1. In3TeSeS (No. 8), atomically thin sheet, 1 layer: PBE+D3(BJ) mean electron mass 0.20 m_e
2. ordered Mo0.75W0.25S2 (No. 44), neutral V_S (site 3 of 4), 24-atom cell: rVV10 computed widest gap near the Fermi level 0.266 eV, computed gap between filled and empty levels 0.266 eV